GdNiO3 [R-3c] / r²SCAN+U / ε_2^inter(3 eV) 2.2 / ε_2^inter(5 eV) 2.1